DFT results

[r2SCAN] V₅C₂ (vanadium carbide) (No. 15), Fᵢ: binding energy of one added F atom = 1.51 eV, volume that one added F atom takes up = 6.1 Å³, change of the cell's net moment with one F atom added = 0.00 μB
[r2SCAN] HfZr₄O (hafnium zirconium oxide) (No. 15), Fᵢ: binding energy of one added F atom = 4.07 eV, volume that one added F atom takes up = 4.3 Å³, change of the cell's net moment with one F atom added = 0.00 μB
[r2SCAN] Ni₂Si₃ (nickel silicide) (No. 194), Fᵢ (remark: with the framework broken): binding energy of one added F atom = 0.63 eV
[r2SCAN] FeCo10B3 (Fm-3m), interstitial F (remark: with a doubt in its output): binding energy of one added F atom = 1.12 eV